H-ended Si(111), one H bonded to each top-layer Si atom, reaction Si-H* + HfCl4 → Si-HfCl3* + HCl (ligand exchange on a hydrogen-ended surface), 1.15 nm² simulation cell by transition-state theory on rev-vdW-DF2//r²SCAN+rVV10 (remark: not checked against measurements) => log10[k(300 °C)/s⁻¹], starting from the adsorbed state -4.5, log10[k(400 °C)/s⁻¹], starting from the adsorbed state -2.0